Computed values

intermetallic Pt₂Cu₅Ni (I4/mmm), +1% (100) biaxial strain | DFT (r2SCAN) | E_strain 2.333 meV per atom | half-trace of the in-plane stress tensor (compression negative) 3.032 GPa
L12-ordered CoPt₃, -3% (001) biaxial strain | PET-OMat-S (machine-learned potential) | E_strain 24.33 meV per atom | half-trace of the in-plane stress tensor (compression negative) -9.562 GPa
Cs₂SeI₄ (I4/mmm), +1.5% (001) biaxial strain | DFT (LDA) | E_strain 0.946 meV per atom | half-trace of the in-plane stress tensor (compression negative) 0.242 GPa
Cd₂Zn₃SSe₄ (R3m), -1.5% (112̄0) biaxial strain | r2SCAN+rVV10 | E_strain 3.567 meV per atom | half-trace of the in-plane stress tensor (compression negative) -1.580 GPa
wurtzite gallium(III) phosphide, -2.25% (112̄0) biaxial strain | PET-MAD-S 1.6 (machine-learned potential) | E_strain 11.42 meV per atom | half-trace of the in-plane stress tensor (compression negative) -4.133 GPa
Sc2C (P-3m1), -0.5% biaxial strain in the (0001) plane | PET-OMat-S (machine-learned potential) | E_strain 0.660 meV per atom | half-trace of the in-plane stress tensor (compression negative) -1.161 GPa
Be4SO3 (Amm2), -1% biaxial strain in the (001) plane | DFT-PBEsol | E_strain 1.829 meV per atom | half-trace of the in-plane stress tensor (compression negative) -3.363 GPa
chalcopyrite CdSnAs2 (I-42d), +3% uniaxial strain along [110], other dimensions held | PET-OMAD-S+D3(BJ) (machine-learned potential) | E_strain 7.063 meV per atom | applied uniaxial stress (σ > 0 for tension) 2.724 GPa